ωB97X-D3(BJ) run on abstraction reaction F + Al(N(CH3)2)3 → Al(CH3NCH2)(N(CH3)2)2 + HF (gas phase) finished: Hirshfeld partial charge on the Al atom of the first product = 0.59 e, newly formed F–H bond distance in product 2 = 0.93 Å, F–H Mayer bond order in the second product (new bond) = 0.97, net charge on F in the second product from Hirshfeld population analysis = -0.22 e